First-principles data

monoclinic RbVOCl4 (space group C2) by HSE06+D3(BJ) => calculated smallest direct gap 2.571 eV
monoclinic In3Al5PAs7 (space group Pm) by PBE0-1/3 => calculated smallest direct gap 3.100 eV, median energy of the optical transitions 6.172 eV
monoclinic K2PdHg2Cl8 (space group C2/m) by PBEsol (remark: doubtful) => electron effective mass 1.43 m_e
monoclinic In6N2P3Sb (space group Pm), +1% biaxial strain in the (010) plane by PET-OMat-S (machine-learned potential) => volume 24.1 Å³/atom
Fe5Co2 (space group C2/m), +3% uniaxial strain along [010] by r2SCAN => magnetic moment 2.42 μB/atom
orthorhombic Ag2AsOF5 (space group Imm2), +1% biaxial strain in the (001) plane by r2SCAN => median energy of the optical transitions 10.59 eV, energy relative to the unstrained cell 0.465 meV/atom, mean in-plane stress, positive in tension 0.765 GPa
cubic Fe (space group Fm-3m), +1% uniaxial strain along [111] by PBEsol => density of states within about 0.2 eV of the Fermi level 1.647 states/eV per atom, mean Fermi velocity 3.741 10⁵ m/s, spin polarisation near the Fermi level -8.72 %, uniaxial stress, positive in tension 5.845 GPa
tetragonal MgY2 (space group I4/mmm), +1.5% biaxial strain in the (100) plane by PBEsol => volume 28.5 Å³/atom